DFT results

Q: What does r²SCAN+rVV10 give for a 2-atom Pt cluster on hydroxylated monoclinic HfO2(-111), with 2.3 terminal OH and 2.3 bridging OH per nm² (lowest heaped or upright form)?
A: The shortest Pt-Pt distance within the cluster is 2.31 Å, the shortest distance to a surface O atom is 1.99 Å, the net Bader charge on the cluster is -0.11 e, the net Hirshfeld spin moment on the cluster is 1.9 μB and the adhesion energy against the free cluster frozen in this shape (positive if bound) is 2.69 eV.